Computed values

## ordered Hf0.5Zr1.5Zn in P4mm, same cell size and shape as HfZr3Cu2
DFT-PBEsol results
density of states N(E) averaged over approximately EF ± 0.2 eV: 1.005 states/eV per atom

## intermetallic Ta3Ru in Fm-3m
rev-vdW-DF2 results
density of states N(E) averaged over approximately EF ± 0.2 eV: 0.609 states/eV per atom
average electron speed at the Fermi level: 5.067 10⁵ m/s